Calculated properties

BaNi2Si2 [I4/mmm, no. 139] was studied in r2SCAN meta-GGA, where its density equals 5.31 g/cm³, its energy above competing phases equals 77 meV/atom, its cohesive energy equals 4.65 eV/atom and its states at Fermi level equals 0.47 per eV per atom.

Within r2SCAN meta-GGA, Gd2OSe2 [Pnma] is found to have a density of 7.14 g/cm³, an energy above competing phases of 0 meV/atom and a cohesive energy of 5.93 eV/atom.

Ac3Cu2Ge4 [C2/m, no. 12] was studied in r2SCAN meta-GGA, where its density equals 8.31 g/cm³, its energy above competing phases equals -23 meV/atom, its cohesive energy equals 4.51 eV/atom and its states at Fermi level equals 0.42 per eV per atom.

Within r2SCAN meta-GGA, CdSc2O4 [Fd-3m, no. 227] is found to have a density of 4.86 g/cm³, an energy above competing phases of 1 meV/atom and a cohesive energy of 6.03 eV/atom.